Calculated properties

BeHg<sub>4</sub>S<sub>5</sub> [I-4] was studied in PET-OMAD-S+D3(BJ) (machine-learned potential), where its bulk modulus B<sub>0</sub> equals 69 GPa.

Ta<sub>4</sub>Pt [R-3m] was studied in PET-OMat-S (machine-learned potential), where its bulk modulus B<sub>0</sub> equals 210 GPa.

Within DFT-LDA, Mg<sub>3</sub>HgS<sub>4</sub> [P-43m] is found to have a bulk modulus B<sub>0</sub> of 63 GPa.

VBrCl [P3m1] was studied in HSE06+D3(BJ) (remark: not the ground state), where its bulk modulus B<sub>0</sub> equals 30 GPa.

Within PET-OMat-S (machine-learned potential), TiIrRhAl [I-4m2] is found to have a bulk modulus B<sub>0</sub> of 209 GPa.

Cd<sub>2</sub>Sn<sub>2</sub>As<sub>3</sub>Sb [C2] was studied in PET-OMAD-S (machine-learned potential), where its bulk modulus B<sub>0</sub> equals 50 GPa.

Sc<sub>2</sub>PbSb [R-3m] was studied in GGA-PBEsol, where its bulk modulus B<sub>0</sub> equals 65 GPa.

Within GGA-PBEsol, MnFe<sub>2</sub>Pt<sub>3</sub> [P2/m] (remark: not the ground state) is found to have a bulk modulus B<sub>0</sub> of 207 GPa.

Within HSE06 hybrid DFT, Fr<sub>2</sub>KSbH<sub>2</sub>F<sub>4</sub> [I4/mmm] is found to have a bulk modulus B<sub>0</sub> of 24 GPa.

Within SevenNet-0 (machine-learned potential), CsAuZnTe<sub>2</sub> [Cmme] is found to have a bulk modulus B<sub>0</sub> of 15 GPa.

ZnTiN<sub>2</sub> [I-42d] was studied in GGA-PBEsol, where its bulk modulus B<sub>0</sub> equals 172 GPa.

BaCaCO<sub>3</sub>F<sub>2</sub> [P6<sub>3</sub>/mmc] was studied in GGA-PBEsol, where its bulk modulus B<sub>0</sub> equals 62 GPa.